formula & system & theory & remark & result \\
\hline
OH* → H* + O* on Si-terminated NbSi2(10-12) & - & harmonic transition-state theory on RPBE//rev-vdW-DF2 & the surface itself rearranges & log10 of the reverse reaction rate per site in s⁻¹ at unit coverages and 300 °C 1.2 \\
gas-phase ion-pair formation e⁻ + SiEtCl3 → SiEtCl2⁺ + Cl⁻ + e⁻ & - & B2GP-PLYP-D3(BJ)//ωB97X-D3(BJ) & not checked against measurements & thermochemical threshold at 0 K 8.34 eV \\
c-boron nitride & native B interstitial (B_i), lowest-energy structure taken separately for each charge & hybrid DFT (HSE06) & not checked against measurements & (+1/+3) defect level above the top of the valence band 2.11 eV; pressure coefficient of ε(+3/+1) − EV 9 meV/GPa; ∂(E_CBM − ε(+3/+1))/∂P -6 meV/GPa \\
SiHMe3 adsorbed on fluorinated β-Ga2O3(010), with 2.9 terminal F and 8.7 bridging F per nm² & coverage 0.73 per nm², reacted: split into SiC3H9 (on F) and H (on Ga), 1 Si-H bond opened & r²SCAN+rVV10 & not checked against measurements; the surface is metastable, as it has a lower form; other products may be lower & reactive chemisorption energy, gas-phase reference (negative = exothermic) -2.00 eV \\